DFT results

According to r²SCAN, tetragonal Mg5PdAl (space group P4/mmm) (remark: metallic, and in good metals electrons carry most of the heat) has an electronic thermal conductivity by Wiedemann Franz at 300 K of 100 W/(m K), a bulk over shear modulus of 1.68, a longitudinal sound speed of 5.78 km/s, a transverse sound speed of 3.33 km/s, a mean sound speed of 3.70 km/s, a Debye temperature of 404 K and a minimum lattice thermal conductivity of 0.93 W/(m K).
According to r²SCAN, monoclinic InNb(PO4)2(SO4) (space group Cc) has a nearest neighbours (S–O) of 1.45 Å, a nearest neighbours (P–O) of 1.49 Å, a nearest neighbours (Nb–O) of 1.90 Å and a nearest neighbours (In–O) of 2.08 Å.
At the r²SCAN level, orthorhombic YOsB4 (space group Pbam) shows a nearest neighbours (B–B) of 1.71 Å, a nearest neighbours (Os–B) of 2.25 Å and a nearest neighbours (Y–B) of 2.65 Å.
At the r²SCAN level, Hf2PdAl3 (space group P63/mmc) shows a unscreened plasma energy of free electrons of 3.58 eV, a least unscreened plasma energy over polarisations of 3.00 eV, a lowest plasmon of 18.20 eV, a sunlight absorbed by an opaque piece of 44 %, a daylight through a 10 nm film of 25 % and a width of hyperbolic range of 0.00 eV.
According to r²SCAN, rhombohedral AuIn2S (space group R-3m) has a formation energy of -0.43 eV per atom.
According to r²SCAN, LaRh2Cu3 (space group P6/mmm) has a volume of 16.0 Å³ per atom.
According to HSE, monoclinic CrV2(PO4)3 (space group C2/c) has a sizes of the largest moments within atomic spheres (Cr) of 2.53 μB and a sizes of the largest moments within atomic spheres (V) of 1.49 μB.
According to r²SCAN+rVV10, AgI (space group P63mc) has an electron mass (in the ab plane) of 0.30 m_e and an electron mass (along c) of 0.20 m_e. In the lab, AgI (phase not stated) shows an electron mass of 0.53 m_e (weighted average over directions).